[GGA-PBE] rutile MgF2 (P42/mnm), (100) surface, 7.0 Å film: specific surface energy = 0.67 J/m^2